{"compound": "wurtzite ZnO", "space_group": "P63mc", "system": "As on O's site", "method": "HSE", "distance between As and its nearest neighbor Zn in the -1 charge state [Å]": 2.26, "magnitude of the As displacement from its lattice site for defect charge -1 [Å]": 0.07}